Relaxed structures from a DFT study of SiHCl2 adsorbed on Ni/Si-terminated NiSi(111) precovered with 7.8 Ni per nm²

They can include metastable forms and reference structures, such as a clean host or a free molecule. Learned potentials proposed many of the starting structures, and made any amorphous part.

A slab (Cl2HNi51Si49), relaxed in rev-vdW-DF2 with the first 51 atoms held:
103
Lattice="12.2077 0 0 -3.6401 9.4845 0 0 0 25" pbc="T T F"
Si 10.925 0.632 6
Si 5.643 3.794 6
Si 0.36 6.955 6
Ni 10.224 2.833 6.214
Ni 4.942 5.995 6.214
Ni -0.341 9.156 6.214
Si 5.426 0.475 6.349
Si 0.144 3.637 6.349
Si 7.069 6.798 6.349
Si 1.746 1.488 6.425
Si 8.671 4.65 6.425
Si 3.389 7.811 6.425
Ni 3.874 2.291 6.56
Ni -1.409 5.453 6.56
Ni 5.516 8.614 6.56
Si 8.455 1.331 6.774
Si 3.172 4.492 6.774
Si -2.11 7.654 6.774
Ni 6.365 2.25 7.511
Ni 1.083 5.412 7.511
Ni 8.008 8.573 7.511
Ni -0.119 1.743 7.78
Ni 6.806 4.905 7.78
Ni 1.523 8.066 7.78
Si 9.998 2.662 8.517
Si 4.716 5.824 8.517
Si -0.567 8.985 8.517
Ni 2.372 1.702 8.731
Ni 9.297 4.863 8.731
Ni 4.015 8.025 8.731
Si 6.102 0.357 8.942
Si 4.499 2.505 8.866
Si 0.82 3.518 8.942
Si -0.783 5.667 8.866
Si 7.745 6.68 8.942
Si 6.142 8.828 8.866
Ni 8.229 1.16 9.077
Ni 2.947 4.321 9.077
Ni -2.336 7.483 9.077
Si 0.603 0.2 9.291
Si 7.528 3.361 9.291
Si 2.246 6.522 9.291
Ni 10.721 1.119 10.028
Ni 5.438 4.28 10.028
Ni 0.156 7.441 10.028
Ni 4.236 0.612 10.296
Ni -1.046 3.773 10.296
Ni 5.879 6.934 10.296
Si 2.147 1.531 11.033
Si 9.072 4.692 11.033
Si 3.789 7.854 11.033
Ni 6.741 0.583 11.211
Ni 8.374 6.9 11.248
Ni 1.427 3.746 11.259
Si 8.874 1.358 11.448
Si 5.214 2.393 11.396
Si 3.572 4.532 11.421
Si -0.093 5.559 11.395
Si -1.698 7.709 11.45
Si 6.861 8.706 11.447
Ni 0.417 0.041 11.647
Ni 7.343 3.201 11.617
Ni 2.05 6.367 11.616
Si -0.374 2.223 11.799
Si 6.59 5.394 11.79
Si 1.297 8.566 11.776
Ni 9.757 3.131 12.591
Ni 4.502 6.277 12.553
Ni 3.339 2.586 12.692
Ni -1.93 5.73 12.736
Ni -0.805 9.464 12.674
Ni 4.993 8.871 12.753
Si 6.511 0.287 13.48
Si 1.141 3.393 13.533
Si 8.076 6.63 13.55
Ni 5.823 2.486 13.613
Ni 0.524 5.6 13.606
Ni 7.417 8.823 13.721
Ni -0.54 1.874 14.004
Ni 6.429 5.049 13.991
Si 2.628 6.38 14.012
Si -0.925 7.345 14.003
Ni 1.199 8.17 13.996
Si 9.532 1.024 14.09
Si 7.879 3.26 14.111
Si 4.341 4.153 14.054
Si 0.932 0.124 14.216
Si 4.185 1.124 14.294
Si -1.121 4.183 14.393
Si 5.768 7.358 14.419
Ni 2.128 1.905 14.822
Ni 9.021 5.074 14.814
Ni 3.631 8.203 14.852
Ni 2.391 4.401 15.082
Ni -2.82 7.562 15.105
Ni 7.591 1.278 15.221
Ni 9.656 2.786 15.409
Ni 4.374 5.912 15.378
Ni -0.683 9.111 15.407
Si 1.316 8.395 16.236
H -0.108 9.097 16.907
Cl 6.437 0.374 17.062
Cl 1.461 6.842 17.623

A slab (Cl2HNi51Si49), relaxed in rev-vdW-DF2 with the first 51 atoms held:
103
Lattice="12.2077 0 0 -3.6401 9.4845 0 0 0 25" pbc="T T F"
Si 10.925 0.632 6
Si 5.643 3.794 6
Si 0.36 6.955 6
Ni 10.224 2.833 6.214
Ni 4.942 5.995 6.214
Ni -0.341 9.156 6.214
Si 5.426 0.475 6.349
Si 0.144 3.637 6.349
Si 7.069 6.798 6.349
Si 1.746 1.488 6.425
Si 8.671 4.65 6.425
Si 3.389 7.811 6.425
Ni 3.874 2.291 6.56
Ni -1.409 5.453 6.56
Ni 5.516 8.614 6.56
Si 8.455 1.331 6.774
Si 3.172 4.492 6.774
Si -2.11 7.654 6.774
Ni 6.365 2.25 7.511
Ni 1.083 5.412 7.511
Ni 8.008 8.573 7.511
Ni -0.119 1.743 7.78
Ni 6.806 4.905 7.78
Ni 1.523 8.066 7.78
Si 9.998 2.662 8.517
Si 4.716 5.824 8.517
Si -0.567 8.985 8.517
Ni 2.372 1.702 8.731
Ni 9.297 4.863 8.731
Ni 4.015 8.025 8.731
Si 6.102 0.357 8.942
Si 4.499 2.505 8.866
Si 0.82 3.518 8.942
Si -0.783 5.667 8.866
Si 7.745 6.68 8.942
Si 6.142 8.828 8.866
Ni 8.229 1.16 9.077
Ni 2.947 4.321 9.077
Ni -2.336 7.483 9.077
Si 0.603 0.2 9.291
Si 7.528 3.361 9.291
Si 2.246 6.522 9.291
Ni 10.721 1.119 10.028
Ni 5.438 4.28 10.028
Ni 0.156 7.441 10.028
Ni 4.236 0.612 10.296
Ni -1.046 3.773 10.296
Ni 5.879 6.934 10.296
Si 2.147 1.531 11.033
Si 9.072 4.692 11.033
Si 3.789 7.854 11.033
Ni 1.456 3.733 11.234
Ni 6.708 0.571 11.274
Ni 8.366 6.908 11.268
Si 8.845 1.372 11.433
Si 3.591 4.525 11.444
Si -0.059 5.554 11.418
Si 6.819 8.714 11.364
Si 5.201 2.388 11.455
Si -1.682 7.665 11.462
Ni 0.402 0.008 11.558
Ni 7.341 3.203 11.645
Ni 2.059 6.356 11.64
Si -0.328 2.222 11.759
Si 6.584 5.394 11.799
Si 1.281 8.545 11.803
Ni -0.809 9.482 12.536
Ni 9.787 3.119 12.607
Ni 4.51 6.287 12.577
Ni -1.919 5.719 12.697
Ni 4.983 8.874 12.725
Ni 3.33 2.581 12.8
Si 1.201 3.435 13.518
Ni 7.42 8.774 13.545
Si 6.417 0.223 13.574
Si 8.16 6.606 13.566
Ni 5.828 2.464 13.707
Ni 0.524 5.633 13.676
Si -2.677 9.472 13.873
Si 9.603 1.035 13.957
Ni -0.491 1.852 13.972
Si 4.386 4.209 14.027
Ni 6.485 5.054 14.011
Ni 1.021 8.152 13.985
Si 2.605 6.477 14.092
Si 7.937 3.307 14.231
Si 4.13 0.994 14.303
Si -1.105 4.226 14.357
Si 5.838 7.345 14.388
Si -1.097 6.982 14.542
Ni 1.895 1.8 14.906
Ni 9.12 5.133 14.888
Ni 3.794 8.246 14.872
Ni 7.731 1.244 15.091
Ni 2.457 4.423 15.073
Ni 9.093 7.752 15.295
Ni -0.914 9.075 15.282
Ni 9.911 2.689 15.423
Ni 4.398 5.953 15.38
H 2.316 0.917 16.191
Si -0.112 1.742 16.186
Cl 8.247 9.227 17.093
Cl 0.246 2.951 17.852

A slab (Cl2HNi51Si49), relaxed in rev-vdW-DF2 with the first 51 atoms held:
103
Lattice="12.2077 0 0 -3.6401 9.4845 0 0 0 25" pbc="T T F"
Si 10.925 0.632 6
Si 5.643 3.794 6
Si 0.36 6.955 6
Ni 10.224 2.833 6.214
Ni 4.942 5.995 6.214
Ni -0.341 9.156 6.214
Si 5.426 0.475 6.349
Si 0.144 3.637 6.349
Si 7.069 6.798 6.349
Si 1.746 1.488 6.425
Si 8.671 4.65 6.425
Si 3.389 7.811 6.425
Ni 3.874 2.291 6.56
Ni -1.409 5.453 6.56
Ni 5.516 8.614 6.56
Si 8.455 1.331 6.774
Si 3.172 4.492 6.774
Si -2.11 7.654 6.774
Ni 6.365 2.25 7.511
Ni 1.083 5.412 7.511
Ni 8.008 8.573 7.511
Ni -0.119 1.743 7.78
Ni 6.806 4.905 7.78
Ni 1.523 8.066 7.78
Si 9.998 2.662 8.517
Si 4.716 5.824 8.517
Si -0.567 8.985 8.517
Ni 2.372 1.702 8.731
Ni 9.297 4.863 8.731
Ni 4.015 8.025 8.731
Si 6.102 0.357 8.942
Si 4.499 2.505 8.866
Si 0.82 3.518 8.942
Si -0.783 5.667 8.866
Si 7.745 6.68 8.942
Si 6.142 8.828 8.866
Ni 8.229 1.16 9.077
Ni 2.947 4.321 9.077
Ni -2.336 7.483 9.077
Si 0.603 0.2 9.291
Si 7.528 3.361 9.291
Si 2.246 6.522 9.291
Ni 10.721 1.119 10.028
Ni 5.438 4.28 10.028
Ni 0.156 7.441 10.028
Ni 4.236 0.612 10.296
Ni -1.046 3.773 10.296
Ni 5.879 6.934 10.296
Si 2.147 1.531 11.033
Si 9.072 4.692 11.033
Si 3.789 7.854 11.033
Ni 6.731 0.588 11.229
Ni 1.448 3.739 11.241
Ni 8.361 6.888 11.255
Si 8.87 1.355 11.439
Si 5.204 2.402 11.402
Si -0.087 5.546 11.4
Si -1.711 7.69 11.434
Si 6.864 8.706 11.437
Si 3.599 4.539 11.47
Ni 0.418 0.04 11.647
Ni 7.339 3.202 11.621
Ni 2.045 6.348 11.594
Si -0.362 2.224 11.789
Si 6.54 5.386 11.813
Si 1.308 8.56 11.756
Ni 9.771 3.118 12.579
Ni 4.458 6.334 12.606
Ni -0.798 9.452 12.614
Ni 3.365 2.593 12.723
Ni -1.931 5.705 12.73
Ni 5.006 8.876 12.739
Si 6.521 0.283 13.512
Si 1.162 3.386 13.506
Si 8.08 6.567 13.542
Ni 5.838 2.457 13.622
Ni 0.494 5.603 13.632
Ni 7.446 8.788 13.709
Ni 1.18 8.18 13.922
Si 9.581 1.025 14.036
Ni -0.493 1.851 13.994
Ni 6.38 5.003 14.013
Si 2.57 6.334 14.008
Si -0.94 7.364 13.951
Si 7.898 3.24 14.095
Si 0.971 0.09 14.201
Si 4.213 1.025 14.308
Si 4.358 3.926 14.429
Si -1.102 4.165 14.401
Si 5.821 7.3 14.378
Ni 2.169 1.875 14.796
Ni 9.037 5.044 14.827
Ni 3.701 8.142 14.756
Ni 2.319 4.378 15.104
Ni -2.825 7.525 15.09
Ni 7.686 1.238 15.226
Ni 9.692 2.767 15.395
Ni 4.338 5.923 15.358
Ni -0.724 9.048 15.441
Si 2.916 8.15 16.786
Cl 0.703 8.143 17.077
Cl 6.992 0.729 17.4
H 3.194 7.449 18.078

A slab (Cl2HNi51Si49), relaxed in rev-vdW-DF2 with the first 51 atoms held:
103
Lattice="12.2077 0 0 -3.6401 9.4845 0 0 0 25" pbc="T T F"
Si 10.925 0.632 6
Si 5.643 3.794 6
Si 0.36 6.955 6
Ni 10.224 2.833 6.214
Ni 4.942 5.995 6.214
Ni -0.341 9.156 6.214
Si 5.426 0.475 6.349
Si 0.144 3.637 6.349
Si 7.069 6.798 6.349
Si 1.746 1.488 6.425
Si 8.671 4.65 6.425
Si 3.389 7.811 6.425
Ni 3.874 2.291 6.56
Ni -1.409 5.453 6.56
Ni 5.516 8.614 6.56
Si 8.455 1.331 6.774
Si 3.172 4.492 6.774
Si -2.11 7.654 6.774
Ni 6.365 2.25 7.511
Ni 1.083 5.412 7.511
Ni 8.008 8.573 7.511
Ni -0.119 1.743 7.78
Ni 6.806 4.905 7.78
Ni 1.523 8.066 7.78
Si 9.998 2.662 8.517
Si 4.716 5.824 8.517
Si -0.567 8.985 8.517
Ni 2.372 1.702 8.731
Ni 9.297 4.863 8.731
Ni 4.015 8.025 8.731
Si 6.102 0.357 8.942
Si 4.499 2.505 8.866
Si 0.82 3.518 8.942
Si -0.783 5.667 8.866
Si 7.745 6.68 8.942
Si 6.142 8.828 8.866
Ni 8.229 1.16 9.077
Ni 2.947 4.321 9.077
Ni -2.336 7.483 9.077
Si 0.603 0.2 9.291
Si 7.528 3.361 9.291
Si 2.246 6.522 9.291
Ni 10.721 1.119 10.028
Ni 5.438 4.28 10.028
Ni 0.156 7.441 10.028
Ni 4.236 0.612 10.296
Ni -1.046 3.773 10.296
Ni 5.879 6.934 10.296
Si 2.147 1.531 11.033
Si 9.072 4.692 11.033
Si 3.789 7.854 11.033
Ni 6.738 0.576 11.216
Ni 1.434 3.742 11.244
Ni 8.376 6.9 11.237
Si 8.871 1.368 11.441
Si 5.216 2.388 11.406
Si 3.579 4.531 11.423
Si -0.087 5.557 11.4
Si -1.697 7.712 11.443
Si 6.856 8.707 11.443
Ni 0.413 0.043 11.643
Ni 7.34 3.206 11.622
Ni 2.056 6.357 11.605
Si -0.37 2.227 11.796
Si 6.585 5.397 11.787
Si 1.284 8.557 11.801
Ni 9.759 3.139 12.591
Ni 4.494 6.286 12.561
Ni 3.343 2.586 12.697
Ni -1.93 5.736 12.728
Ni -0.815 9.473 12.668
Ni 4.984 8.881 12.751
Si 6.505 0.297 13.487
Si 1.136 3.432 13.515
Si 8.071 6.638 13.527
Ni 5.816 2.495 13.636
Ni 0.516 5.647 13.624
Ni 7.404 8.841 13.713
Ni -0.538 1.907 14.006
Si 4.334 4.164 14.045
Ni 6.421 5.067 13.992
Si 2.61 6.455 14.019
Si -0.965 7.371 14.004
Si 9.538 1.059 14.06
Si 7.877 3.291 14.111
Ni 1.149 8.243 14.056
Si 0.915 0.148 14.173
Si 4.178 1.118 14.314
Si -1.119 4.213 14.4
Si 5.774 7.373 14.413
Ni 2.11 1.927 14.796
Ni 9.022 5.105 14.815
Ni 3.665 8.264 14.903
Ni 2.38 4.437 15.06
Ni -2.873 7.595 15.092
Ni 7.614 1.314 15.196
Ni 4.361 5.934 15.341
Ni 9.659 2.812 15.402
Ni -0.755 9.115 15.432
Si 1.31 8.274 16.307
Cl 6.761 0.002 16.971
H 1.522 7.061 17.148
Cl -0.197 9.268 17.675

A slab (Cl2HNi51Si49), relaxed in rev-vdW-DF2 with the first 51 atoms held:
103
Lattice="12.2077 0 0 -3.6401 9.4845 0 0 0 25" pbc="T T F"
Si 10.925 0.632 6
Si 5.643 3.794 6
Si 0.36 6.955 6
Ni 10.224 2.833 6.214
Ni 4.942 5.995 6.214
Ni -0.341 9.156 6.214
Si 5.426 0.475 6.349
Si 0.144 3.637 6.349
Si 7.069 6.798 6.349
Si 1.746 1.488 6.425
Si 8.671 4.65 6.425
Si 3.389 7.811 6.425
Ni 3.874 2.291 6.56
Ni -1.409 5.453 6.56
Ni 5.516 8.614 6.56
Si 8.455 1.331 6.774
Si 3.172 4.492 6.774
Si -2.11 7.654 6.774
Ni 6.365 2.25 7.511
Ni 1.083 5.412 7.511
Ni 8.008 8.573 7.511
Ni -0.119 1.743 7.78
Ni 6.806 4.905 7.78
Ni 1.523 8.066 7.78
Si 9.998 2.662 8.517
Si 4.716 5.824 8.517
Si -0.567 8.985 8.517
Ni 2.372 1.702 8.731
Ni 9.297 4.863 8.731
Ni 4.015 8.025 8.731
Si 6.102 0.357 8.942
Si 4.499 2.505 8.866
Si 0.82 3.518 8.942
Si -0.783 5.667 8.866
Si 7.745 6.68 8.942
Si 6.142 8.828 8.866
Ni 8.229 1.16 9.077
Ni 2.947 4.321 9.077
Ni -2.336 7.483 9.077
Si 0.603 0.2 9.291
Si 7.528 3.361 9.291
Si 2.246 6.522 9.291
Ni 10.721 1.119 10.028
Ni 5.438 4.28 10.028
Ni 0.156 7.441 10.028
Ni 4.236 0.612 10.296
Ni -1.046 3.773 10.296
Ni 5.879 6.934 10.296
Si 2.147 1.531 11.033
Si 9.072 4.692 11.033
Si 3.789 7.854 11.033
Ni 6.726 0.573 11.243
Ni 1.447 3.733 11.237
Ni 8.368 6.908 11.223
Si 5.202 2.387 11.409
Si 3.581 4.533 11.44
Si -0.061 5.548 11.416
Si -1.704 7.698 11.424
Si 6.842 8.714 11.434
Si 8.874 1.367 11.468
Ni 0.402 0.046 11.632
Ni 7.331 3.192 11.609
Ni 2.054 6.366 11.631
Si -0.372 2.231 11.799
Si 6.575 5.398 11.786
Si 1.275 8.553 11.792
Ni 9.735 3.151 12.624
Ni 4.486 6.301 12.59
Ni -0.815 9.455 12.591
Ni 3.353 2.561 12.73
Ni -1.921 5.732 12.695
Ni 4.998 8.907 12.756
Si 6.432 0.26 13.515
Si 1.167 3.43 13.515
Si 8.128 6.641 13.504
Ni 5.773 2.473 13.652
Ni 0.503 5.655 13.683
Ni 7.446 8.809 13.683
Ni -0.528 1.882 14.006
Si 4.331 4.188 14.028
Ni 6.429 5.068 13.983
Si -1.003 7.37 13.999
Ni 1.116 8.216 13.997
Si 0.943 0.093 14.13
Si 7.84 3.233 14.057
Si 2.579 6.464 14.097
Si 9.609 0.97 14.209
Si -1.098 4.162 14.328
Si 4.162 1.03 14.403
Si 5.825 7.35 14.402
Ni 9.018 5.018 14.681
Ni 2.095 1.914 14.827
Ni 3.755 8.244 14.828
Ni 7.62 1.253 15.103
Ni 2.397 4.424 15.088
Ni -2.881 7.526 15.245
Ni 4.374 5.943 15.364
Ni -0.893 9.1 15.383
Ni 9.643 2.839 15.459
Si 8.763 4.645 16.83
Cl 9.42 6.675 17.427
H 7.458 4.574 17.547
Cl 9.993 3.303 17.975
